Task: estimate the GGA-PBEsol result for S-site Cl in Na$_{2}$HSI (P2$_{1}$/m, monoclinic) (1 out of 8) (remark: doubtful: two programs disagree under PBEsol).
Answer: highest spin moment of any atom 0.543 μ_B